DFT results

[r2SCAN+SOC] rock-salt InAs, (110) face, 12.0 Å slab: specific surface energy = 0.59 J/m²; vs observed: InAs (F-43m): surface energy = 0.43 J/m² (single crystal, (110) face, indentation)
[r2SCAN+SOC] SrAuZn2Sn (I4mm), (100) face, 4.4 Å slab (remark: doubtful: it includes the strain energy of another functional's geometry): specific surface energy = 0.81 J/m²
[HISS] InAlBP3 (Pmn2_1), (100) face, 11.1 Å slab (remark: doubtful: it includes the strain energy of another functional's geometry): specific surface energy = 0.67 J/m²
[HSE06 hybrid DFT] Na2TlAs (P2_1/m), (010) face, 11.3 Å slab: specific surface energy = 0.36 J/m²